formula, space group, method, result, experimental value
AuBiSe2, "P-3m1, #164", HSE, calculated E_gap 0.3 eV, -
tetragonal trinickel phosphide, -, GGA-PBE, heat of formation -0.5 eV per atom, formation enthalpy = -50.2 kcal/mol (298 K)
CaEu3N2, R3m, r²SCAN, mass density 5.95 g/cm3; E_compound − E_competing phases 3 meV per atom; atomisation energy per atom 3.94 eV per atom; DOS(EF) 1.04 per eV per atom, -
AgSiAs, "R3m, #160", r²SCAN+rVV10, total magnetic moment per atom 0.0 μB per atom, -